DFT results

According to r²SCAN on r²SCAN+rVV10 geometries, the reaction P=O + H2 → P(H)-OH of one molecule with one P=O bond in P-doped silica glass (PSG, atomic P/Si = 1/8, Si32P4O74 supercell) (for one 1.46 Å P=O bond chosen for a low-energy transition state, attacked P bonded to 4 O, double-bonded O to 1 P) (remark: barely checked against measurements; the glass is a bond-switching model; other bonds change too; probably about 0.2 eV too low, to judge by coupled cluster on molecules; the highest of 2 saddles) has a transition-state energy (relative to the free gas and the empty glass) of 1.72 eV and an activation barrier (from the molecule's lowest state beside the bond) of 1.66 eV.

According to ωB97M-V/C-PCM//B3LYP-D4, the aqueous-phase oxidation of the germanium–silicon bond in GeH2(OH)-SiH3 (a model cluster for SiGe) using H2O2 as the oxidant along with HCl (stepwise oxidation by 1 molar preassociated etchant with 3 added explicit waters) (remark: this method missed its lab check; the change with temperature is unreliable; ωB97M-V's barriers for Ge and SiGe are far above those from measured etch rates) has a log10 of the Eyring rate per bond in s⁻¹ (80 °C, 1 mol/L of preassociated etchant) of -0.5.